{"formula": "C5Nb3W3", "sg": "Cm, monoclinic", "case": "+2.4% uniaxial strain along [100]", "xc": "PW91", "density of states within about 0.4 eV of the Fermi level [states/eV per atom]": 0.416}
{"formula": "hexagonal GaInO3", "sg": "P6_3/mmc, hexagonal", "case": "+1.5% uniaxial strain along [0001]", "expt.": "unstrained GaInO3 (β-Ga2O3 type, C2/m): band gap 3.3 eV (approximate)", "xc": "GGA-PBEsol", "computed band gap [eV]": 1.45}
{"formula": "Hf2SnTiO8", "sg": "I-42m", "xc": "TASK", "computed band gap [eV]": 3.30}
{"formula": "SrPbAsI", "sg": "Pmm2", "xc": "PBE+D3(BJ)", "lattice constant a [Å]": 4.343, "lattice constant b [Å]": 5.021, "lattice constant c [Å]": 8.311, "density [g/cm³]": 4.550, "mean distance to the nearest neighbour [Å]": 2.942}
{"formula": "AgCo", "sg": "R-3m, rhombohedral", "xc": "GGA-PBEsol", "net magnetic moment [μB/atom]": 0.85}
{"formula": "Al6Re", "sg": "Cmcm, orthorhombic", "case": "+1.6% uniaxial strain along [100]", "xc": "GGA-PBE", "density of states within about 0.4 eV of the Fermi level [states/eV per atom]": 0.244}
{"formula": "Pb2FeTaO6", "sg": "Fm-3m", "case": "at 4 GPa", "xc": "GGA-PBEsol", "computed band gap [eV]": 0.00}
{"formula": "Al5N7Y2", "sg": "R-3m, rhombohedral", "xc": "GGA-PBEsol", "density [g/cm³]": 4.881, "mean distance to the nearest neighbour [Å]": 2.121, "lattice constant a [Å]": 3.049, "lattice constant c [Å]": 52.08, "mean distance from the Al site to its 6 nearest neighbours [Å]": 2.097}